DFT results

Q: What does HSE give for MnCuZn6 (P4/mmm) (+1% equibiaxial strain in (001)) (remark: without LO-TO splitting)?
A: The highest-frequency Γ mode without LO–TO splitting is 205 cm-1.

Q: What does r²SCAN give for Ba2SH2 (I4/mmm)?
A: The maximum zone-centre vibrational frequency of the computational cell is 924.6 cm-1.

Q: What does GGA-PBEsol give for MgPb2SnTe2S2 (P2/m)?
A: The bulk modulus B is 52 GPa.

Task: estimate the PET-MAD-S 1.6 (machine-learned potential) result for KRbTlI3 (C2/c).
Answer: Hill-averaged shear modulus GH 6.01 GPa, VRH Young's modulus 15.45 GPa, maximum zone-centre vibrational frequency of the computational cell 112.3 cm-1, enthalpy of mixing ΔH_mix from the Immm end members K2TlI3 and Rb2TlI3 1.793 meV atom⁻¹, isotropic Poisson ratio (VRH) 0.285 and vL (polycrystal) 2.168 km/s

Task: estimate the HSE06+D3(BJ) result for La2IBr5 (Cm).
Answer: bulk modulus B 27 GPa

Task: estimate the r²SCAN result for dimagnesium tricarbide (C2/m) (remark: without LO-TO splitting).
Answer: highest-frequency Γ mode without LO–TO splitting 1731 cm-1

Q: What does PET-OMat-S (machine-learned potential) give for Pt4ZnGe2 (P4/mmm)?
A: The cell volume per atom is 16.1 Å³/atom.

Task: estimate the AM05 result for BePbSb2 (I-42d) (+2% equibiaxial strain in (100)).
Answer: cell volume per atom 29.6 Å³/atom